Simulation summary

An H atom (of a hydroxyl; nearest O at 0.967 and 2.73 Å; its O has Ga at 1.92 Å (which has 4 O), Ga at 1.96 Å (4 O)) at an O vacancy holding two H (charge +2; as one H on metal and a hydroxyl; the missing O was bonded to 2 In and 1 Ga; nearest metals Ga at 1.7 Å, In at 2.0 Å, In at 2.4 Å, Ga at 3.3 Å and Zn at 3.8 Å) in reduced-density amorphous InGaZnO4 (ρ = 4.75 g cm⁻³) was studied in r²SCAN (remark: such values missed their lab check, which had only other elements; a learned potential made the glass), where its nuclear quadrupole coupling constant C_Q of ²H equals 0.297 MHz and its asymmetry parameter η of the electric field gradient tensor equals 0.10.
Within PBEsol, a single Zn adatom on bare α-quartz SiO2(0001), closed by siloxane bridges (remark: the same calculation in r2SCAN+rVV10 missed its lab check on barriers) is found to have an adatom migration barrier for hopping in the most favourable direction of 0.003 eV and an activation energy for surface diffusion by hopping, second-lowest-barrier direction of 0.005 eV.
A surface Hf atom (bonded to 6 O, and to N of the adsorbate; 1.3 Å below the adsorbate-free surface's top heavy atom; one of 2 alike) beside the adsorbed product of the step SiMe3(NMe2) → SiMe3* + NMe2* on bare monoclinic HfO2(-111) (coverage 0.76 per nm²) was studied in r2SCAN ΔSCF on r2SCAN+rVV10 geometries (remark: its lab check passed, but had no case like this; the product may have lower forms; less sure for a transition metal in a compound), where its Hf 4f7/2 core-level shift with respect to the substrate line equals -0.09 eV, its ΔBE_initial(Hf 4f7/2) vs. substrate peak equals -0.07 eV and its screening component of the substrate-referenced hafnium 4f7/2 binding-energy shift equals -0.02 eV.